DFT results

Within PET-OMAD-S (machine-learned potential), trigonal titanium carbide Ti6C [P-31m, No. 162] (lattice fixed to that of Ti6N) is found to have a minimum optical phonon frequency ω_min at the Γ point (imaginary modes negative) of 154.0 1/cm.